tetragonal intermetallic NbAl3 (I4/mmm, tetragonal), D0₂₂, ideal shear in the (001)[110] system, relaxed (other stresses zero) by r²SCAN → interatomic distance of the most elongated Nb-Al neighbor pair at 0% applied shear strain 2.875 Å, interatomic distance of the most elongated Nb-Al neighbor pair at 1.4% applied shear strain 2.890 Å, interatomic distance of the most elongated Nb-Al neighbor pair at 3.5% applied shear strain 2.915 Å, interatomic distance of the most elongated Nb-Al neighbor pair at 7% applied shear strain 2.960 Å, interatomic distance of the most elongated Nb-Al neighbor pair at 10.5% applied shear strain 3.009 Å, interatomic distance of the most elongated Nb-Al neighbor pair at 14% applied shear strain 3.062 Å